| Crystal | Symmetry | Theory | Remark | Harmonic average of the effective mass of holes over crystal directions [mₑ] |
|---|---|---|---|---|
| ScGa2InO6 | C2/c | r2SCAN meta-GGA | doubtful | 2.670 |